r2SCAN+rVV10 predicts that the band of the bend of GeH bonded to three Si (2 modes per cell) on Si₀.₅Ge₀.₅(100)-(2×1) at 1 ML H coverage (one H on each dimer atom) (lateral cell size 1.2 nm²) (remark: one random arrangement of the alloy) has a mean harmonic wavenumber weighted by IR intensity of 571 1/cm and a harmonic wavenumber ν̃ of the deuterated analogue (D instead of H) of 408 1/cm. r2SCAN meta-GGA gives an O atom (bonded to 3 Ga; 3.99 Å from the defect) at an O vacancy (charge +2; the missing O was bonded to 3 Ga; nearest metals Ga at 2.1 Å, Ga at 2.6 Å, Ga at 2.7 Å, Ga at 3.1 Å and Ga at 3.4 Å) in a-In-Ga-O (cation ratio In:Ga = 1:5) (remark: not checked against measurements; a learned potential made the glass; includes a lasting rearrangement of the glass; without the cell's charged background, about 0.2 eV higher per unit of positive charge; with the core hole its sign may differ) an initial-state O 1s binding energy relative to the average for oxygen in the defect-free film of -0.41 eV and an O 1s binding energy shift in the initial-state approximation, relative to the same atom without the defect of -0.05 eV. r2SCAN meta-GGA predicts that NiSi [Pnma] (MnP-type structure, axes b < a < c, in tension along [001], other stresses relaxed) has an elastic strain energy per atom under a tensile strain of 1% of 0.5 meV/atom, an elastic strain energy per atom under a tensile strain of 2.5% of 3.2 meV/atom, an elastic strain energy per atom under a tensile strain of 5% of 12.8 meV/atom, an elastic strain energy per atom under a tensile strain of 7.5% of 26.5 meV/atom, an elastic strain energy per atom under a tensile strain of 10% of 44.6 meV/atom and an elastic strain energy per atom under a tensile strain of 12.5% of 67.1 meV/atom. r2SCAN meta-GGA gives an O atom (bonded to 1 Ga and 3 Zn; 3.14 Å from the defect) at an O vacancy (charge +2; the missing O was bonded to 1 Ga and 3 Zn; nearest metals Zn at 2.1 Å, Zn at 2.1 Å, Ga at 2.1 Å, Zn at 2.3 Å and Ga at 3.1 Å) in InGaZnO₄ (amorphous) (remark: not checked against measurements; a learned potential made the glass; without the cell's charged background, about 0.2 eV higher per unit of positive charge; with the core hole its sign may differ) an initial-state O 1s binding energy relative to the average for oxygen in the defect-free film of 0.41 eV and an O 1s binding energy shift in the initial-state approximation, relative to the same atom without the defect of 0.14 eV.